Simulation summary

1. MgZn6S7 [R3m, no. 160]: DFT (r2SCAN) orientationally averaged effective hole mass (harmonic average) 0.561 m_e
2. Ga2AlB2N5 [Imm2, no. 44], applied [010]–[001] shear of +3.6%: DFT (PBEsol) (remark: doubtful) orientationally averaged effective hole mass (harmonic average) 0.813 m_e
3. Mg2HfGeO6 [R3], +1.2% uniaxial strain along [0001]: SCAN orientationally averaged effective hole mass (harmonic average) 1.591 m_e
4. CSe [Pnma, no. 62], at a pressure of 1 GPa: MS-PBEl orientationally averaged effective hole mass (harmonic average) 2.432 m_e
5. GeAt2 [P63mc, no. 186]: DFT (LDA) orientationally averaged effective hole mass (harmonic average) 1.150 m_e
6. CFN [Imm2, no. 44]: r2SCAN+D4 (remark: doubtful) orientationally averaged effective hole mass (harmonic average) 4.058 m_e
7. Ge2CdS2Te [P-3m1]: DFT (r2SCAN) orientationally averaged effective hole mass (harmonic average) 0.580 m_e
8. SeO2 (selenium dioxide) [C2/c, no. 15]: rev-vdW-DF2 (remark: doubtful: it relaxed to a cell whose proportions differ from the given one's by over 8%) orientationally averaged effective hole mass (harmonic average) 1.714 m_e
9. Cs3KRb2O6 [Imm2, no. 44], (001)-plane biaxial strain: +2.4%: N12 orientationally averaged effective hole mass (harmonic average) 2.765 m_e
10. Hf4PdPtNi2Si4 [Pm]: TPSS orientationally averaged effective hole mass (harmonic average) 0.667 m_e
11. LaTlS2 [R-3m, no. 166], in the LaTlSe2 lattice: WC orientationally averaged effective hole mass (harmonic average) 0.505 m_e
12. Sn2H2Cl4 [P21/c]: PBEsol+D3 (remark: doubtful: it relaxed to a cell whose proportions differ from the given one's by over 8%) orientationally averaged effective hole mass (harmonic average) 1.341 m_e